Within PBE, a (11-20)-oriented film of LaGa2 (thickness ≈ 8 Å, Cu substituted for the outermost Ga) is found to have a work function of 3.28 eV. Within PBE, Zn substituting for Ag in AgCuGa2Se4 (I-4) (1 in 4) is found to have a ΔE_sub of 0.00 eV. Within PBE, a neutral vacancy on the O sublattice (site 5 of 8) in HfZr2TiO8 (#6) (24-atom cell, chemical potentials of the pure elements) is found to have an energy of formation of 4.45 eV. Within PBE+D3(BJ), a neutral vacancy on the I sublattice (site 3 of 6) in AuCu2I3 (#156) (36-site supercell) (remark: doubtful) is found to have a cell spin magnetic moment of 0.009 μ_B and a maximum spin magnetic moment on a single atom of 0.001 μ_B. Mo3Al (#71) was studied in r2SCAN+rVV10, where its density of states within about 0.4 eV of the Fermi energy equals 0.671 states/eV per atom. Within optB88-vdW, C49-TiSi2 is found to have a density of states within about 0.2 eV of the Fermi energy of 0.273 states/eV per atom. Within TPSS, AlBN2 (11-20) (#156) (5.7 Å thin film) is found to have a conduction band minimum below the vacuum level of 2.48 eV. H5AsP2O10 (#2) was studied in r2SCAN+D3(BJ), where its average volume per atom equals 9.4 Å3/atom. MoW2C3 (#155) was studied in optB86b-vdW, where its enthalpy of formation equals -0.24 eV atom⁻¹. Within SCAN, Si7Ge2C2Sn3 (#8) (remark: doubtful: it includes the strain energy of another functional's geometry) is found to have an enthalpy of formation of 0.35 eV atom⁻¹. Within GW (G0W0 from PBEsol), wolframite-type ScTaO4 is found to have a theoretical bandgap of 5.81 eV. Y2GaSn2As (010) (#38) (4.4 Å thin film) was studied in MACE-MPA-0 (machine-learned potential), where its specific surface energy equals 0.73 J m-2.